Calculated properties

[GGA-PBEsol] (100)-oriented marcasite-type OsTe2 surface, d_slab = 5.3 Å: work function Φ = 4.67 eV